HfCoPt2 (P4/mmm, tetragonal)
functional: WC
calculated bandgap: 0.00 eV

α-germanium(II) telluride (R3m, rhombohedral), +1% uniaxial strain along [1-100], other dimensions held
functional: WC
ΔE vs. the undeformed cell: 0.845 meV atom⁻¹
stress along the uniaxial loading direction (positive for tension): 1.032 GPa

NbSn3S8 (P-3m1, trigonal)
functional: HSE06
calculated bandgap: 0.00 eV

BaRu2C2 (I4/mmm), on the lattice of BaFe2C2
functional: HSE06
calculated bandgap: 0.00 eV